Calculated properties

hydroxyl-covered wurtzite ZnO(0001) (bridging OH coverage 5.6 nm⁻²), reaction Mo(CO)6 → Mo(CO)5* + CO, 1.08 nm² supercell
functional: HSE06-D3(BJ)//r2SCAN+rVV10
remark: not checked against measurements; the polar slab has an unscreened field
reaction energy (from the separated reactants to the adsorbed products): -0.58 eV
reaction energy (from the separated reactants to the separated products): -0.34 eV
desorption energy of the gaseous product: 0.24 eV

amorphous RuO₂ film on Ru(0001) bearing 3.8 OH/nm² (model of the native oxide on Ru), reaction O-H* + RuCp2 → O-Ru(C5H5)* + CpH (RuCp2 = bis(cyclopentadienyl)ruthenium), 1.57 nm² supercell
functional: r2SCAN+rVV10
remark: one patch of a glass that a learned potential made
zero-point correction to the transition-state energy (relative to the separated reactants): -0.13 eV

amorphous SiO2 with 4.1 OH per nm², reaction C6H6O3P* + H* → C6H6 + HO3P* at a full inhibitor layer of phenylphosphonic acid (bound by PhPO3H2 + OH* → PC6H6O3* + H2O; 3.4 per nm²), 1.45 nm² cell
functional: ωB97M-V//r2SCAN+rVV10
remark: r2SCAN+rVV10 missed its lab check on layers' densities and losses; one patch of a glass that a learned potential made; other bonds change too; the slab has a lower form
activation barrier: 3.47 eV
largest barrier from a minimum on the path itself: 3.49 eV
reaction energy (to the adsorbed products): 0.21 eV
reaction energy (to the separated products): 0.75 eV
desorption energy of the gaseous product: 0.53 eV

clean Cu(111), reaction Cu-[C4H11Si]* + HfCl4 → Cu-HfCl3* + [C4H11Si]Cl at a full inhibitor layer of butylsilane (bound by SiH3(nBu) → SiC4H11* + ½ H2; 6.1 per nm²), less one molecule per cell,, 1.48 nm² supercell
functional: rev-vdW-DF2//r2SCAN+rVV10
remark: not checked against measurements
reaction energy (from the separated reactants to the adsorbed products): 1.64 eV
reaction energy (from the separated reactants to the separated products): 0.89 eV

clean Ru(0001), reaction [C6H5S]* + Ru(tmm)(CO)3 → [C6H5S]Ru(tmm)(CO)2* + CO (Ru(tmm)(CO)3 = tricarbonyl(trimethylenemethane)ruthenium) at a full inhibitor layer of benzenethiol (bound by PhSH → C6H5S* + ½ H2; 1.9 per nm²), 1.57 nm² surface unit cell, gas-phase pressure of 10 Pa
functional: transition-state theory on optB88-vdW//r2SCAN+rVV10
remark: not checked against measurements; from a constrained structure, not a true saddle; with estimated vibrations
log10 of the net rate per site in s⁻¹, ignoring competing reactions (150 °C): -6.7
log10 of the net rate per site in s⁻¹, ignoring competing reactions (250 °C): -5.7
log10 of the net rate per site in s⁻¹, ignoring competing reactions (350 °C): -4.9

clean W(110), tricarbonyl(cycloheptatriene)molybdenum adsorbed on a full inhibitor layer of butanethiol (bound by BuSH → C4H9S* + ½ H2; 6.1 per nm²), 1.48 nm² supercell
functional: rev-vdW-DF2//r2SCAN+rVV10
remark: not checked against measurements; its electronic state is in doubt
molecular adsorption energy (negative if bound): -0.39 eV

amorphous InGaZnO4 with 6.9 OH per nm², reaction MoOCl4 → MoOCl3* + Cl*, 1.16 nm² cell
functional: r2SCAN+rVV10
remark: not checked against measurements; one patch of a glass that a learned potential made; other bonds change too; the slab has a lower form
reaction energy (from the separated reactants to the adsorbed products): -2.27 eV

TiN(111), with a full layer of O in the places of the next N, and H on one O in three, carrying the product of O-H* + Mo(MeCp)(CO)2(NO) → O-Mo(CO)2(NO)* + MeCpH, H2 adsorbed, 0.93 nm² surface unit cell, gas-phase pressure of 10 Pa
functional: transition-state theory on rev-vdW-DF2//r2SCAN+rVV10
remark: not checked against measurements
log10 of the equilibrium fractional coverage by the intact molecule, ignoring reactions (250 °C): -7.6

bare C54-TiSi2(001), tetrakis(dimethylamido)hafnium adsorbed on a full inhibitor layer of ethanol (bound by EtOH → C2H5O* + H*; 5.1 per nm²), 1.57 nm² cell, gas at 10 Pa
functional: transition-state theory on rev-vdW-DF2//r2SCAN+rVV10
remark: not checked against measurements; the slab has a lower form; with estimated vibrations
log10 of the equilibrium fractional coverage by the intact molecule, ignoring reactions (250 °C): -11.2

4H-SiC(0001), with one OH on each top Si atom, reaction O-H* + Hf(NEtMe)4 → O-Hf(NEtMe)3* + HNEtMe (Hf(NEtMe)4 = tetrakis(ethylmethylamido)hafnium), 1.80 nm² cell, gas at 10 Pa
functional: transition-state theory on HSE06-D3(BJ)//r2SCAN+rVV10
remark: r2SCAN+rVV10 missed its lab check on sticking probabilities; on the hexagonally stacked one of this polytype's two terraces
log10 of the net rate per site in s⁻¹, ignoring competing reactions (150 °C): 3.9
log10 of the net rate per site in s⁻¹, ignoring competing reactions (250 °C): 2.8
log10 of the net rate per site in s⁻¹, ignoring competing reactions (350 °C): 1.9
log10 of the net rate per site in s⁻¹, ignoring competing reactions (450 °C): 1.2

a-HfO₂ with an OH site density of 6.7 sites/nm², tetrakis(dimethylamido)hafnium adsorbed on a full inhibitor layer of 1-hexyne (bound by BuCCH + OH* → C6H9* + H2O; 5.0 per nm²), less one molecule per cell,, 1.19 nm² supercell
functional: rev-vdW-DF2//r2SCAN+rVV10
remark: not checked against measurements; one patch of a glass that a learned potential made
molecular adsorption energy (negative if bound): -0.69 eV

wurtzite-type CoO(0001) surface with a bridging OH coverage of 5.7 nm⁻² (model of the native oxide of Co), reaction O-[C6H11]* + MoO2Cl2 → O-MoOCl2(O[C6H11])* at a full inhibitor layer of 3-hexyne (bound by hexyne + H* → C6H11*; 2.8 per nm²), less one molecule per cell,, 1.40 nm² surface unit cell, gas-phase pressure of 10 Pa
functional: transition-state theory on optB88-vdW//r2SCAN+rVV10
remark: not checked against measurements; an unconfirmed saddle; its electronic state is in doubt; other bonds change too; the product can fall back, so it assumes a further step that takes 1 s; this method nearly closes the oxide's gap; with estimated vibrations
log10 of the net rate per site in s⁻¹, ignoring competing reactions (250 °C): -5.6
log10 of the net rate per site in s⁻¹, ignoring competing reactions (400 °C): -3.0
log10 of the net rate per site in s⁻¹, ignoring competing reactions (550 °C): -3.0

amorphous Al₂O₃ with 7.2 × 10¹⁴ F atoms/cm², reaction Hf(NEtMe)4 → Hf(NEtMe)3* + NEtMe* (Hf(NEtMe)4 = tetrakis(ethylmethylamido)hafnium), 2.22 nm² surface unit cell, gas-phase pressure of 10 Pa
functional: transition-state theory on optB88-vdW//r2SCAN+rVV10
remark: r2SCAN+rVV10 missed its lab check on sticking probabilities; includes a rearrangement of the surface; one patch of a glass that a learned potential made; the slab has a lower form
Arrhenius activation energy of the reaction from the adsorbed state (250 °C): 0.81 eV
log10 of the rate constant of the reaction from the adsorbed state in s⁻¹ (250 °C): 4.9

amorphous WO₃ with 4.1 OH/nm² (model of the native oxide on W), reaction O-H* + Mo(PhEt)2 → O-Mo(PhEt)(PhEt·H)* (Mo(PhEt)2 = bis(ethylbenzene)molybdenum), 1.46 nm² surface unit cell, gas-phase pressure of 10 Pa
functional: transition-state theory on r2SCAN+rVV10
remark: this method missed its lab check on sticking probabilities; a lower path may exist; a spin crossing wasn't calculated; an electron probably moves on adsorption; one patch of a glass that a learned potential made; the adsorbed molecule is an ion; the path was followed in a higher electronic state; with estimated vibrations
log10 of the prefactor of the reaction from the adsorbed state in s⁻¹ (250 °C): 11.1
log10 of the rate constant of the reaction from the adsorbed state in s⁻¹ (250 °C): -0.3

bare Mo(110), H2 adsorbed on a full inhibitor layer of benzenethiol (bound by PhSH → C6H5S* + ½ H2; 2.0 per nm²), 1.54 nm² cell
functional: r2SCAN+rVV10
remark: includes a rearrangement of the surface
change in the cell's dipole moment on adsorption (positive if its positive end points outward): 0.02 e Å
change in work function on adsorption: -0.03 eV
zero-point correction to the adsorption energy: 0.11 eV
harmonic entropy of adsorption (250 °C, 1 bar): -115 J/(mol K)

amorphous Si3N4 with 4.3 F and 4.3 NH per nm², reaction N-H* + Ru(EtCp)2 → N-Ru(EtCp)* + EtCpH (Ru(EtCp)2 = bis(ethylcyclopentadienyl)ruthenium), 1.16 nm² cell, gas at 10 Pa
functional: transition-state theory on rev-vdW-DF2//r2SCAN+rVV10
remark: this method missed its lab check on sticking probabilities; crowded by its periodic images; its edge-sharing tetrahedra may be unusually reactive; one patch of a glass that a learned potential made; the product can fall back, so it assumes a further step that takes 1 s; the slab has a lower form
log10 of the net rate per site in s⁻¹, ignoring competing reactions (150 °C): -22.2
log10 of the net rate per site in s⁻¹, ignoring competing reactions (250 °C): -17.2
log10 of the net rate per site in s⁻¹, ignoring competing reactions (350 °C): -14.0
log10 of the net rate per site in s⁻¹, ignoring competing reactions (450 °C): -12.0

Si(100)-(2×1) with two H per dimer, one on each dimer atom, reaction C4H10O3P* + H2O → BuPO3H2 + OH* at a full inhibitor layer of butylphosphonic acid (bound by BuPO3H2 + H* → PC4H10O3* + H2; 5.1 per nm²), 1.18 nm² surface unit cell, gas-phase pressure of 10 Pa
functional: transition-state theory on HSE06-D3(BJ)//r2SCAN+rVV10
remark: r2SCAN+rVV10 missed its lab check on layers' densities and losses
log10 of the net rate per site in s⁻¹, ignoring competing reactions (150 °C): -8.9
log10 of the net rate per site in s⁻¹, ignoring competing reactions (250 °C): -7.2
log10 of the net rate per site in s⁻¹, ignoring competing reactions (350 °C): -6.0
log10 of the net rate per site in s⁻¹, ignoring competing reactions (450 °C): -5.1

amorphous Ta2O5 with 4.7 OH per nm², reaction MoCl5 → MoCl4* + Cl* at a full inhibitor layer of trimethoxy(propyl)silane (bound by Si(nPr)(OMe)3 + H* → SiC5H13O2* + CH4O; 1.6 per nm²), less one molecule per cell,, 1.27 nm² cell
functional: r2SCAN+rVV10
remark: not checked against measurements; in the adsorbed product the ligand only bridges to the surface; one patch of a glass that a learned potential made; the slab has a lower form
reaction energy (from the separated reactants to the adsorbed products): -1.40 eV

hydroxylated hexagonal La2O3(0001), with 10.0 OH per nm², tetrakis(dimethylamido)hafnium adsorbed on a full inhibitor layer of aniline (bound by aniline + OH* → C6H6N* + H2O; 3.3 per nm²), 1.20 nm² cell
functional: transition-state theory on r2SCAN+rVV10
remark: not checked against measurements; the slab has a lower form; the surface has many forms, and lower ones may exist; with estimated vibrations
Arrhenius activation energy of molecular desorption (250 °C): 0.67 eV
log10 of the prefactor of molecular desorption in s⁻¹ (250 °C): 19.1
log10 of the rate constant of molecular desorption in s⁻¹ (150 °C): 11.1
log10 of the rate constant of molecular desorption in s⁻¹ (250 °C): 12.6

amorphous MoO3 with 4.1 OH per nm² (a model of molybdenum's native oxide), carrying the product of O-H* + Mo(NMe2)4 → O-Mo(NMe2)3* + HNMe2, H2 adsorbed, 1.46 nm² surface unit cell, gas-phase pressure of 10 Pa
functional: transition-state theory on HSE06-D3(BJ)//r2SCAN+rVV10
remark: not checked against measurements; includes a rearrangement of the surface; its electronic state is in doubt; one patch of a glass that a learned potential made; the precursor's own reaction is doubtful
log10 of the equilibrium fractional coverage by the intact molecule, ignoring reactions (250 °C): -8.7

clean Pt(111), H2O adsorbed on a full inhibitor layer of pyridine (bound by pyridine → C5H4N* + ½ H2; 4.2 per nm²), 1.67 nm² supercell
functional: RPBE//r2SCAN+rVV10
remark: r2SCAN+rVV10 missed its lab check on layers' densities and losses
molecular adsorption energy (negative if bound): 0.04 eV